We ran rev-vdW-DF2 with HSE06 band edges on a hydrogen dopant on a selenium site in orthorhombic germanium(II) selenide (μ_i = μ_i(pure element) for every species) (remark: not checked against measurements) and found that its energy of defect formation with the Fermi level at the gap centre is 2.08 eV and its preferred defect charge q with the electron chemical potential at mid-gap is 1 e.
When an interstitial aluminum atom in hafnium(IV) silicate (HfSiO4) in #141 (μ_i = μ_i(pure element) for every species) is calculated with r2SCAN with HSE06 band edges (remark: a lower state may be missing; an unsure finite-size correction; not checked against measurements), the energy of defect formation with the Fermi level at the gap centre is 1.28 eV and the preferred defect charge q with the electron chemical potential at mid-gap is 3 e.
When a boron dopant on an oxygen site in anatase titanium(IV) oxide (μ_i = μ_i(pure element) for every species) is calculated with r2SCAN with HSE06 band edges (remark: an unsure finite-size correction; not checked against measurements), the energy of defect formation with the Fermi level at the gap centre is -3.33 eV and the preferred defect charge q with the electron chemical potential at mid-gap is 5 e.
We ran HSE06 hybrid DFT on Li on Zn's site in zinc-blende ZnSe in F-43m (with the pure elements as reservoirs) (remark: not checked against measurements) and found that its energy of defect formation with the Fermi level at the gap centre is -0.26 eV, its preferred defect charge q with the electron chemical potential at mid-gap is -1 e and its formation energy at the VBM for charge state -1 is 0.95 eV.
When an iron dopant on a hafnium site in hafnium zirconate (HfZrO4) in #65 (μ_i = μ_i(pure element) for every species) is calculated with rev-vdW-DF2 with HSE06 band edges (remark: not checked against measurements), the energy of defect formation with the Fermi level at the gap centre is 7.09 eV and the preferred defect charge q with the electron chemical potential at mid-gap is -1 e.
We ran HSE06 hybrid DFT on an interstitial chlorine atom in gallium mononitride (GaN) (μ_i = μ_i(pure element) for every species) (remark: a lower state may be missing; not checked against measurements) and found that its energy of defect formation with the Fermi level at the gap centre is 6.07 eV, its preferred defect charge q with the electron chemical potential at mid-gap is 1 e, its formation energy at the VBM for charge state +1 is 4.46 eV and its formation energy at the VBM for charge state -1 is 9.72 eV.
When Cd on In's site in zinc-blende InP in F-43m (with the pure elements as reservoirs) is calculated with rev-vdW-DF2 with HSE06 band edges (remark: not checked against measurements), the energy of defect formation with the Fermi level at the gap centre is 0.63 eV and the preferred defect charge q with the electron chemical potential at mid-gap is -1 e.
We ran HSE06 hybrid DFT on a carbon dopant on a gallium site in gallium monoarsenide (GaAs) (μ_i = μ_i(pure element) for every species) (remark: not checked against measurements) and found that its energy of defect formation with the Fermi level at the gap centre is 4.94 eV, its preferred defect charge q with the electron chemical potential at mid-gap is 1 e, its formation energy at the VBM for charge state +1 is 4.27 eV and its formation energy at the VBM for charge state 0 is 5.32 eV.
We ran r2SCAN+rVV10 with HSE06 band edges on an interstitial aluminum atom in hexagonal boron nitride (μ_i = μ_i(pure element) for every species) (remark: a lower state may be missing; not checked against measurements) and found that its energy of defect formation with the Fermi level at the gap centre is 5.08 eV and its preferred defect charge q with the electron chemical potential at mid-gap is 1 e.
We ran r2SCAN+rVV10 with HSE06 band edges on a tungsten dopant on an aluminum site in In3AlAs4 in #215 (chemically ordered alloy, elemental reservoirs (Δμ_i = 0 for all species)) (remark: not checked against measurements) and found that its energy of defect formation with the Fermi level at the gap centre is 3.29 eV and its preferred defect charge q with the electron chemical potential at mid-gap is 1 e.
We ran HSE06 hybrid DFT on P on Si's site in β-MoSi2 in P6222 (with the pure elements as reservoirs) (remark: an unsure finite-size correction; not checked against measurements) and found that its energy of defect formation with the Fermi level at the gap centre is 0.98 eV, its preferred defect charge q with the electron chemical potential at mid-gap is 1 e and its formation energy at the VBM for charge state +1 is 0.72 eV.
We ran HSE06 hybrid DFT on an interstitial silver atom in ferroelectric orthorhombic hafnium dioxide (μ_i = μ_i(pure element) for every species) (remark: a lower state may be missing; not checked against measurements) and found that its energy of defect formation with the Fermi level at the gap centre is 6.31 eV, its preferred defect charge q with the electron chemical potential at mid-gap is 1 e, its formation energy at the VBM for charge state +3 is 1.30 eV, its formation energy at the VBM for charge state +2 is 2.03 eV, its formation energy at the VBM for charge state +1 is 3.27 eV and its formation energy at the VBM for charge state -1 is 12.31 eV.
When a chlorine dopant on a selenium site in cadmoselite (cadmium(II) selenide) (μ_i = μ_i(pure element) for every species) is calculated with rev-vdW-DF2 with HSE06 band edges (remark: not checked against measurements), the energy of defect formation with the Fermi level at the gap centre is -0.90 eV and the preferred defect charge q with the electron chemical potential at mid-gap is 1 e.
We ran r2SCAN+rVV10 with HSE06 band edges on a hydrogen dopant on an antimony site in gallium(III) antimonide (GaSb) (μ_i = μ_i(pure element) for every species) (remark: an unsure finite-size correction; not checked against measurements) and found that its energy of defect formation with the Fermi level at the gap centre is 2.79 eV and its preferred defect charge q with the electron chemical potential at mid-gap is -2 e.
When a bismuth dopant on a silicon site in sinoite (disilicon dinitride oxide) (μ_i = μ_i(pure element) for every species) is calculated with HSE06 hybrid DFT (remark: not checked against measurements), the energy of defect formation with the Fermi level at the gap centre is 7.57 eV, the preferred defect charge q with the electron chemical potential at mid-gap is -1 e, the formation energy at the VBM for charge state +1 is 6.43 eV, the formation energy at the VBM for charge state 0 is 8.38 eV, the formation energy at the VBM for charge state -1 is 10.87 eV and the formation energy at the VBM for charge state -3 is 22.31 eV.
When a magnesium dopant on a gallium site in monoclinic gallia (at the 4i position with 6 O nearest neighbours, average bond length 2.00 Å, with elemental reservoirs) is calculated with HSE06 hybrid DFT (remark: a lower state may be missing; not checked against measurements), the energy of defect formation with the Fermi level at the gap centre is -0.42 eV, the preferred defect charge q with the electron chemical potential at mid-gap is -1 e, the formation energy at the VBM for charge state +1 is 0.44 eV, the formation energy at the VBM for charge state 0 is 0.90 eV and the formation energy at the VBM for charge state -1 is 1.69 eV.
When a substitutional magnesium atom in germanium (Ge) (μ_i = μ_i(pure element) for every species) is calculated with rev-vdW-DF2 with HSE06 band edges (remark: an unsure finite-size correction; not checked against measurements), the energy of defect formation with the Fermi level at the gap centre is 1.21 eV and the preferred defect charge q with the electron chemical potential at mid-gap is -2 e.
We ran HSE06 hybrid DFT on an interstitial carbon atom in bixbyite indium sesquioxide in #206 (μ_i = μ_i(pure element) for every species) (remark: a lower state may be missing; not checked against measurements) and found that its energy of defect formation with the Fermi level at the gap centre is -0.81 eV, its preferred defect charge q with the electron chemical potential at mid-gap is 4 e and its formation energy at the VBM for charge state +4 is -6.02 eV.
We ran r2SCAN with HSE06 band edges on a hydrogen dopant on an oxygen site in trigonal yttrium oxide fluoride (μ_i = μ_i(pure element) for every species) (remark: not checked against measurements) and found that its energy of defect formation with the Fermi level at the gap centre is 4.15 eV and its preferred defect charge q with the electron chemical potential at mid-gap is 1 e.
When an yttrium dopant on an indium site in indium monoarsenide (InAs) (μ_i = μ_i(pure element) for every species) is calculated with r2SCAN+rVV10 with HSE06 band edges (remark: not checked against measurements), the energy of defect formation with the Fermi level at the gap centre is -1.25 eV and the preferred defect charge q with the electron chemical potential at mid-gap is 0.00 e.
We ran HSE06 hybrid DFT on a phosphorus dopant on a niobium site in B-niobia in #15 (μ_i = μ_i(pure element) for every species) (remark: a hybrid suits this metal reservoir poorly; not checked against measurements) and found that its energy of defect formation with the Fermi level at the gap centre is 3.85 eV, its preferred defect charge q with the electron chemical potential at mid-gap is 0.00 e, its formation energy at the VBM for charge state +4 is -2.13 eV, its formation energy at the VBM for charge state +2 is 0.59 eV, its formation energy at the VBM for charge state 0 is 3.85 eV and its formation energy at the VBM for charge state -2 is 11.64 eV.
When a bismuth dopant on a zirconium site in monoclinic zirconium oxide in #14 (μ_i = μ_i(pure element) for every species) is calculated with r2SCAN with HSE06 band edges (remark: not checked against measurements), the energy of defect formation with the Fermi level at the gap centre is 8.30 eV and the preferred defect charge q with the electron chemical potential at mid-gap is -1 e.
When an interstitial titanium atom in aluminium arsenide (AlAs) (μ_i = μ_i(pure element) for every species) is calculated with r2SCAN with HSE06 band edges (remark: a lower state may be missing; not checked against measurements), the energy of defect formation with the Fermi level at the gap centre is 1.22 eV and the preferred defect charge q with the electron chemical potential at mid-gap is 1 e.
When an interstitial magnesium atom in α-quartz germanium oxide (μ_i = μ_i(pure element) for every species) is calculated with HSE06 hybrid DFT (remark: a lower state may be missing; not checked against measurements), the energy of defect formation with the Fermi level at the gap centre is -3.31 eV, the preferred defect charge q with the electron chemical potential at mid-gap is 2 e, the formation energy at the VBM for charge state +2 is -9.16 eV and the formation energy at the VBM for charge state 0 is -0.92 eV.
When an oxygen dopant on a nitrogen site in ScAl7N8 in #8 (ordered alloy, Wyckoff position 2a, neighbors: 3 Al + 1 Sc, mean distance 1.92 Å, elemental reservoirs) is calculated with HSE06 hybrid DFT (remark: a lower state may be missing; not checked against measurements), the energy of defect formation with the Fermi level at the gap centre is -2.71 eV, the preferred defect charge q with the electron chemical potential at mid-gap is 1 e, the formation energy at the VBM for charge state +1 is -5.40 eV, the formation energy at the VBM for charge state 0 is -0.61 eV and the formation energy at the VBM for charge state -1 is 4.41 eV.
We ran rev-vdW-DF2 with HSE06 band edges on a tungsten dopant on an aluminum site in aluminium antimonide (AlSb) (μ_i = μ_i(pure element) for every species) (remark: not checked against measurements) and found that its energy of defect formation with the Fermi level at the gap centre is 4.46 eV and its preferred defect charge q with the electron chemical potential at mid-gap is 1 e.
We ran HSE06 hybrid DFT on Co on Si's site in GeSi3 in P-4m2 (an ordered alloy, on the 1c site with 4 Si neighbours at a mean 2.36 Å, with the pure elements as reservoirs) (remark: a hybrid suits this metal reservoir poorly; not checked against measurements) and found that its energy of defect formation with the Fermi level at the gap centre is 2.08 eV, its preferred defect charge q with the electron chemical potential at mid-gap is 0.00 e, its formation energy at the VBM for charge state +1 is 2.02 eV, its formation energy at the VBM for charge state 0 is 2.08 eV, its formation energy at the VBM for charge state -1 is 2.55 eV and its formation energy at the VBM for charge state -2 is 3.27 eV.
We ran r2SCAN with HSE06 band edges on an interstitial carbon atom in elemental silicon (Si) (μ_i = μ_i(pure element) for every species) (remark: a lower state may be missing; not checked against measurements) and found that its energy of defect formation with the Fermi level at the gap centre is 3.71 eV and its preferred defect charge q with the electron chemical potential at mid-gap is 0.00 e.
When In on Al's site in GaAl7N8 in Cm (an ordered alloy, on the 2a site with 4 N neighbours at a mean 1.90 Å, with the pure elements as reservoirs) is calculated with rev-vdW-DF2 with HSE06 band edges (remark: not checked against measurements), the energy of defect formation with the Fermi level at the gap centre is 3.79 eV and the preferred defect charge q with the electron chemical potential at mid-gap is 0.00 e.
We ran rev-vdW-DF2 with HSE06 band edges on an interstitial nitrogen atom in alpha-germanium(II) telluride (μ_i = μ_i(pure element) for every species) (remark: a lower state may be missing; not checked against measurements) and found that its energy of defect formation with the Fermi level at the gap centre is 1.70 eV and its preferred defect charge q with the electron chemical potential at mid-gap is -1 e.
We ran r2SCAN with HSE06 band edges on an interstitial zinc atom in bromellite (beryllium monoxide) (μ_i = μ_i(pure element) for every species) (remark: a lower state may be missing; the guest may have taken a host atom's site; not checked against measurements) and found that its energy of defect formation with the Fermi level at the gap centre is 8.59 eV and its preferred defect charge q with the electron chemical potential at mid-gap is 2 e.
We ran rev-vdW-DF2 with HSE06 band edges on an interstitial arsenic atom in Al7BN8 in #8 (chemically ordered alloy, elemental reservoirs (Δμ_i = 0 for all species)) (remark: a lower state may be missing; not checked against measurements) and found that its energy of defect formation with the Fermi level at the gap centre is 5.71 eV and its preferred defect charge q with the electron chemical potential at mid-gap is 1 e.